{"compound": "a-InGaZnO₄ cooled at a rate of 3 × 10¹² K/s", "system": "Zn atom (neighbours O at 1.91, 2.06 and 2.18 Å; H at 1.66 Å; nearest metal Zn at 2.74 Å; 1.61 Å from the defect) at an O vacancy holding one H (charge +1; as H on metal; the missing O was bonded to 2 Ga and 2 Zn; nearest metals Zn at 1.6 Å, Zn at 2.2 Å, Ga at 2.3 Å, Ga at 2.6 Å and Ga at 3.5 Å)", "method": "LAK on r²SCAN geometries", "remark": "such values missed their lab check; a learned potential made the glass", "C_Q (e²qQ/h) of ⁶⁷Zn [MHz]": -29.4, "η (EFG)": 0.69}
{"compound": "TaN(100) (cubic, clean, distorted)", "system": "O atom (bonded to N, and to Ta of the surface) of intact adsorbed N2O, adsorbed at an areal density of 0.65/nm²", "method": "r²SCAN on r²SCAN+rVV10 geometries", "remark": "the thin slab distorts; the surface is metastable, as it has a lower form; at best metastable, as a reacted form is lower", "Bader atomic charge q(O) in the electronic ground state [e]": -0.71, "Q_Bader of O (final state, incl. core-hole charge) [e]": -0.50, "screening electrons gained by the adsorbate with the core hole (Bader count, which overstates charge transfer)": 0.75}
{"compound": "SrTiO₃ (perovskite, 4 f.u. cell, 1 Ba in place of Sr)", "system": "(111) film clamped to the lattice of SrRuO3, space group Pm", "method": "DFT-PBEsol", "remark": "not checked against measurements; for one orientation of the dopants", "strain energy relative to the unstrained cell [meV per formula unit]": 2.1, "average in-plane stress (tensile positive) [GPa]": -1.4, "epitaxial strain (biaxial, positive if tensile) [%]": -0.45}
{"compound": "clean C54-TiSi₂(001)", "system": "C atom (bonded to 3 H and C) of intact adsorbed Pt(MeCp)Me3, adsorbed at an areal density of 0.64/nm²", "method": "r²SCAN ΔSCF on r²SCAN+rVV10 geometries", "remark": "its lab check passed, but had no case like this; the thin slab distorts; the surface is metastable, as it has a lower form; partly dissociated, with a bond stretched by over 18%; at best metastable, as a reacted form is lower", "binding energy of the C 1s photoemission line (zero at the Fermi level, calibrated using one measured line) [eV]": 285.18}